Simulation summary

crystal	space group	method	formation energy [eV atom⁻¹]	lab value
tetragonal GaAl2SbAs2	I-4m2	PET-OMAD-S (machine-learned potential)	-0.26	-
hexagonal CuAl	P-6m2	r²SCAN	-0.14	CuAl (C2/m): formation enthalpy = -9.5 kcal/mol (298 K)